Computed values

optB88-vdW gives zinc-blende NbN (F-43m) a density of states within about 0.2 eV of the Fermi level of 0.716 states/eV per atom.

r2SCAN+rVV10 predicts that ZrTi2N3 (Immm) (-3% biaxial strain in the (001) plane) has a density of states within about 0.2 eV of the Fermi level of 0.397 states/eV per atom.

GGA-PBE predicts that NiTa2 (Fm-3m) has a density of states within about 0.2 eV of the Fermi level of 1.179 states/eV per atom.

GGA-PBEsol gives TiNbRuAl (F-43m) (at 5 GPa) a density of states within about 0.2 eV of the Fermi level of 1.226 states/eV per atom and a mean Fermi velocity of 2.588 10⁵ m/s.

r2SCAN+D4 gives AlBP2 (P-3m1) a density of states within about 0.2 eV of the Fermi level of 0.286 states/eV per atom.

r²SCAN predicts that Y2BiO2 (I4/mmm) (remark: doubtful) has a density of states within about 0.2 eV of the Fermi level of 0.116 states/eV per atom.

PW91 predicts that Zr4CdGeC2 (P-6m2) (lattice fixed to that of Zr4ZnGeC2) has a density of states within about 0.2 eV of the Fermi level of 0.506 states/eV per atom.

PBE+D3(BJ) gives WReSnSe6 (Cm) (+1% biaxial strain in the (001) plane) (remark: doubtful) a density of states within about 0.2 eV of the Fermi level of 0.344 states/eV per atom.

PBE+D3(BJ) predicts that ZnGeAs2 (R3m) has a density of states within about 0.2 eV of the Fermi level of 0.161 states/eV per atom, a mean Fermi velocity of 4.725 10⁵ m/s and an energy relative to the I-42d structure of 60.45 meV/atom.

vdW-DF-cx gives BaSrRu2O6 (Fm-3m) a density of states within about 0.2 eV of the Fermi level of 0.587 states/eV per atom, a spin polarisation near the Fermi level of 6.19 % and a largest spin moment on one atom of 0.952 μB.

GGA-PBE predicts that CsCl-type ScPt has a density of states within about 0.2 eV of the Fermi level of 0.629 states/eV per atom and a mean Fermi velocity of 6.860 10⁵ m/s.

r²SCAN predicts that BiTaSe4 (P-6m2) ((0001) biaxial strain, ε = -3%) has a density of states within about 0.2 eV of the Fermi level of 0.734 states/eV per atom.